DFT results

Crystal; Symmetry; System; Functional; Result
MnCu7Bi4; Amm2; -; GGA-PBEsol; "density of states N(E) averaged over approximately EF ± 0.4 eV 0.428 states/eV per atom; spin polarization around the Fermi energy -15.78 %; maximum spin magnetic moment on a single atom 3.284 μB"
WS2; -; freestanding sheet, +1.6% equibiaxial in-plane strain; WC; conduction band minimum below the vacuum level 4.10 eV
CdHgSTe; P3m1, No. 156; +2% biaxial strain parallel to (0001), zero out-of-plane strain; GGA-PBEsol; "average nearest-neighbor distance ⟨dNN⟩ 2.635 Å; min. Te–1NN distance 2.793 Å; first-shell Te bond distance (max.) 2.832 Å"
SiGe; P-6m2, No. 187; -; DFT-LDA; bulk modulus B0 86 GPa
PdNiGeSi; P4mm; -; GGA-PBEsol; lowest zone-center optical phonon frequency (negative if imaginary) 109.3 cm^-1
NbMo3S3Se2Te3; Pm; -; PBE+D3(BJ); "lattice parameter along the a axis 5.776 Å; b-axis lattice constant 3.271 Å; c 13.15 Å; volumetric mass density 6.813 g/cc; average nearest-neighbor distance ⟨dNN⟩ 2.511 Å; conventional-cell β 93.03 degrees"
Al3Ta3N8; P-6, No. 174; pressure: 15 GPa; HSE06@PBE; theoretical minimum direct band gap 2.863 eV
KCaWNbO6; F-43m, No. 216; pressure: 10 GPa; r²SCAN; density of states N(E) averaged over approximately EF ± 0.2 eV 0.221 states/eV per atom